First-principles data

Within HISS, rhombohedral K5LiSb2 (No. 166) (remark: doubtful) is found to have a reciprocal of the direction-averaged inverse hole effective mass of 1.117 mₑ.